When a vacancy of Ti in rutile TiO2 [P42/mnm] (net spin 0 μB at charge -2 and 1 μB at charge -3, in a metastable form at charge -3) is calculated with HSE06 (remark: one charge is never the lowest (negative U); an unsure charge correction; depends on the cell's size; the host also self-traps holes; such energies were too low in their lab check), the vertical emission energy for radiative capture of a hole by the defect in charge state -3 is 2.15 eV.
We ran r²SCAN on HSE06 geometries on F on O's site next to Ti on Hf's site in HfO2 [Pca21] (charge +2, spin 1/2, on the O site with 3 Hf at a mean 2.10 Å, about C1 symmetry, nucleus: Ti with 6 O at 1.88 to 2.10 Å and 1 F at 2.47 Å, part of the defect, 2.1 Å from the atom with the most spin) (remark: the electron may be partly the host's own) and found that its net unpaired spin inside the atomic Voronoi polyhedron is -0.034 electrons.
When an O atom (bonded to 1 In, 1 Ga and 1 Zn; 3.62 Å from the defect) at interstitial H (charge +1; as a hydroxyl; nearest metals Zn at 2.3 Å, Zn at 2.4 Å, Zn at 2.5 Å, Ga at 2.6 Å and In at 2.9 Å) in amorphous InGaZnO4 generated with a cooling rate of 3 K/ps is calculated with LAK on r²SCAN geometries (remark: such values missed their lab check; a learned potential made the glass; includes a lasting rearrangement of the glass), the NQCC C_Q for ¹⁷O is 2.70 MHz.
We ran RPBE at r²SCAN's lattice on B_Mg–Ga_Mg in B1 MgO (charge +2, Cs symmetry, local vibrational mode: the highest of 4) (remark: its lab check passed, but had no case like this) and found that its harmonic frequency ω is 1127 cm-1.